Computed values

Calculations on Pa-3 PdAs2(100) on C2/m Ga2O3(100) with r2SCAN+rVV10 with HSE06 band edges (remark: this method failed a lab check: a barrier's change between two metals on one substrate) yield an electron Schottky barrier of 0.58 eV and a hole Schottky barrier of 3.59 eV.
Calculations on CaFe2O4-type SrY$_2$O$_4$ (001) grown on rhombohedral InSe (0001) with r2SCAN+rVV10 yield an ideal work of separation (W$_{sep}$) of 0.38 J/m^2, a shortest interatomic distance across the interface of 2.95 angstrom and an interfacial dipole energy of -0.12 eV.
With r2SCAN+rVV10 with HSE06 band edges, we obtain for hexagonal ZnS (10$\bar{1}$0) [4H polytype] on tetragonal PbTiO$_3$ (100) a valence band offset E$_v$(ZnS) − E$_v$(PbTiO$_3$) of 0.52 eV and a conduction band offset E$_c$(ZnS) − E$_c$(PbTiO$_3$) of 1.10 eV.
Calculations on the amorphous-SiO$_2$/mostly crystalline HfO$_2$ interface with an oxide layer of B and Ga in a 75:25 ratio with r2SCAN with HSE06's opening (remark: a learned potential made the glass) yield a calculated slab band gap of 5.021 eV.
With HSE06 + spin-orbit coupling, we obtain for a GaP/In$_{0.0625}$Al$_{0.625}$Ga$_{0.3125}$P heterostructure, coherently strained to (110)-oriented GaP a conduction band offset E$_c$(In$_{0.0625}$Al$_{0.625}$Ga$_{0.3125}$P) − E$_c$(GaP) of -0.410 eV, a valence band offset E$_v$(GaP) − E$_v$(In$_{0.0625}$Al$_{0.625}$Ga$_{0.3125}$P) of 0.302 eV, a calculated band gap of GaP of 2.218 eV and a calculated band gap of In$_{0.0625}$Al$_{0.625}$Ga$_{0.3125}$P of 2.109 eV.
With r2SCAN, we obtain for the Si (110)/V$_2$AlC interface an interface energy of 0.40 J/m^2.
Calculations on O in place of As at the interface of Pt(001) on GaAs(001) (1.56×10¹⁴ per cm²) with HSE06 (remark: a lone dopant may differ; an idealized interface; the same calculation in r2SCAN failed its lab check on Si and Ge) yield an energy for As-site substitution in the GaAs interior with respect to the main interfacial site of 1.63 eV, an energy with respect to the main interfacial site when substituting for arsenic in the fourth atomic layer of GaAs of 0.74 eV and a dopant energy on the As lattice site in the second GaAs atomic layer from the interface, relative to the primary interface site of 0.00 eV.
Calculations on a-ZrO$_2$ with a crystalline Mo$_3$AlC$_4$ overlayer, with 4.5 O/nm² at the interface with r2SCAN (remark: a learned potential made the glass) yield a work function of the separated electrode of 5.345 eV.
With r2SCAN with HSE06 band edges, we obtain for the Ge (001)/ZrNi$_2$Si$_2$ interface (remark: this method failed its lab check) an electron Schottky barrier of 0.56 eV and a hole Schottky barrier of 0.09 eV.
With r2SCAN+rVV10 with HSE06 band edges, we obtain for a film of Re (0001) on Si$_3$N$_4$ (10$\bar{1}$0) (β-silicon nitride type) an electron Schottky barrier of 3.49 eV.
With r2SCAN with hybrid band edges, we obtain for a GaN channel with an a-Nb$_{0.6}$Hf$_{0.4}$O$_{1.97}$N$_{0.22}$ dielectric (remark: a learned potential made the glass; this method failed a lab check: barrier for electrons) a conduction-band offset ΔE$_c$ (Nb$_{0.6}$Hf$_{0.4}$O$_{1.97}$N$_{0.22}$ minus GaN) of 0.598 eV.
Calculations on cubic HfN (100) grown on tetragonal Zn$_3$P$_2$ (001) with r2SCAN+rVV10 (remark: this method failed a lab check: work of separation) yield an ideal work of separation (W$_{sep}$) of 1.34 J/m^2.
Calculations on hexagonal MoC (11$\bar{2}$0) grown on rhombohedral AlF$_3$ (10$\bar{1}$1) with r2SCAN+rVV10 yield a shortest interatomic distance across the interface of 2.18 angstrom and an interfacial dipole energy of -2.33 eV.
Calculations on amorphous Ca0.6Y0.4O1.2 on GaN with r2SCAN with hybrid band edges (remark: a learned potential made the glass) yield a valence-band offset ΔE$_v$ (barrier for holes from GaN into Ca$_{0.6}$Y$_{0.4}$O$_{1.2}$) of 1.023 eV.
Calculations on a GaN channel with an a-Si$_{0.6}$Ge$_{0.4}$O$_2$ dielectric with r2SCAN with hybrid band edges (remark: a learned potential made the glass; this method failed a lab check: barrier for electrons) yield a conduction-band offset ΔE$_c$ (Si$_{0.6}$Ge$_{0.4}$O$_2$ minus GaN) of 2.502 eV.
With r2SCAN+rVV10, we obtain for proustite Ag$_3$AsS$_3$ (11$\bar{2}$0) grown on rhombohedral SrCN$_2$ (01$\bar{1}$2) an ideal work of separation (W$_{sep}$) of 0.59 J/m^2, a shortest interatomic distance across the interface of 2.29 angstrom and an interfacial dipole energy of 1.43 eV.
Calculations on tetragonal ZrAl$_3$ (001) grown on cubic NaF (100) with r2SCAN+rVV10 yield a shortest interatomic distance across the interface of 2.37 angstrom and an interfacial dipole energy of 2.96 eV.
With r2SCAN, we obtain for CuGa2 on Si(111) an interface energy of 0.69 J/m^2.
Calculations on Ca on AlGaAs2(110) with r2SCAN yield an interface energy of -2.65 J/m^2.
Calculations on a GaN channel with an a-Sc$_{0.6}$Zr$_{0.4}$O$_{1.46}$N$_{0.16}$ dielectric with r2SCAN with hybrid band edges (remark: a learned potential made the glass) yield a valence-band offset ΔE$_v$ (barrier for holes from GaN into Sc$_{0.6}$Zr$_{0.4}$O$_{1.46}$N$_{0.16}$) of 0.15 eV.
Calculations on rhombohedral Al$_2$O$_3$ (11$\bar{2}$3) grown on orthorhombic CdP$_2$ (100) with r2SCAN+rVV10 yield an ideal work of separation (W$_{sep}$) of 0.74 J/m^2, a shortest interatomic distance across the interface of 2.23 angstrom and an interfacial dipole energy of 0.13 eV.
With r2SCAN+rVV10, we obtain for tetragonal Mo$_2$B (101) grown on monoclinic Te$_2$O$_5$ (001) a shortest interatomic distance across the interface of 1.42 angstrom and an interfacial dipole energy of -1.42 eV.
With a dielectric-dependent hybrid + spin-orbit coupling, we obtain for a BaGe0.5Ti0.5O3/Sr0.5Ba0.5TiO3 heterostructure, coherently strained to (001)-oriented BaGe0.5Ti0.5O3 (remark: this method failed a lab check: barrier for electrons) a conduction band offset E$_c$(Sr0.5Ba0.5TiO3) − E$_c$(BaGe0.5Ti0.5O3) of -0.874 eV.
With r2SCAN+rVV10, we obtain for I41md TaP(101) on Fm-3m MnO(100) a shortest interatomic distance across the interface of 2.03 angstrom and an interfacial dipole energy of 1.52 eV.
With r2SCAN+rVV10, we obtain for tetragonal ZrSiS (001) grown on γ-Sr$_2$GeSe$_4$ (100) (remark: this method failed a lab check: work of separation) an ideal work of separation (W$_{sep}$) of 0.35 J/m^2.
Calculations on cubic LuS (100) grown on cubic SrTiO$_3$ (100) with r2SCAN+rVV10 yield a shortest interatomic distance across the interface of 2.33 angstrom and an interfacial dipole energy of -1.49 eV.
Calculations on Ir3Hf on amorphous HfSiO4 with r2SCAN (remark: a learned potential made the glass; this method failed a lab check: effective work function on HfO₂) yield an effective metal work function of 4.412 eV.
Calculations on B substituting for Ge or Si at the Ti$_5$Si$_3$(0001)/Si$_{0.5}$Ge$_{0.5}$(111) interface (1.88×10¹⁴ atoms/cm²) with HSE06 (remark: another sort of site lies lower; the contact is strongly strained; the reference site may not be converged; an idealized interface; the same calculation in r2SCAN failed its lab check) yield an E$_{seg}$ (relative to bulk Si$_{0.5}$Ge$_{0.5}$) of -1.50 eV, an E$_{seg}$ (relative to bulk Ti$_5$Si$_3$) of -2.30 eV and a ΔE for solute transfer (bulk Si$_{0.5}$Ge$_{0.5}$ → bulk Ti$_5$Si$_3$) of 0.80 eV.
Calculations on H interstitial at the TiN/Si interface with TiN(111) ∥ Si(111) (1.95×10¹⁴ atoms/cm²) with r2SCAN (remark: another sort of site lies lower; the contact is strongly strained; an idealized interface; this method failed its lab check) yield a ΔE$_{seg}$ (bulk Si → interface) of -2.27 eV, an E$_{seg}$ (relative to bulk TiN) of -3.25 eV and an E(impurity in TiN) − E(impurity in Si) of 0.98 eV.
Calculations on the antifluorite Rh$_2$P (110)/orthorhombic InS (100) interface with r2SCAN+rVV10 with HSE06 band edges (remark: this method failed a lab check: a barrier's change between two metals on one substrate) yield an electron Schottky barrier of 0.45 eV and a hole Schottky barrier of 1.44 eV.
With r2SCAN+rVV10 with HSE06 band edges, we obtain for tetragonal CuBSe$_2$ (110) on rhombohedral RbLuS$_2$ (10$\bar{1}$4) a valence band offset E$_v$(CuBSe$_2$) − E$_v$(RbLuS$_2$) of 0.29 eV and a conduction band offset E$_c$(CuBSe$_2$) − E$_c$(RbLuS$_2$) of -0.60 eV.
Calculations on cubic CdTe (110) grown on Nowotny–Juza LiZnP (110) with r2SCAN+rVV10 yield an ideal work of separation (W$_{sep}$) of 0.31 J/m^2, a shortest interatomic distance across the interface of 2.67 angstrom and an interfacial dipole energy of 0.57 eV.